With r²SCAN, we obtain for In7NP6 (I-4m2) an E_f of -0.27 eV/atom.
With GGA-PBEsol, we obtain for full-Heusler AlRu2Ta a lowest optical phonon frequency at Γ (imaginary shown as negative) of 175.2 cm-1.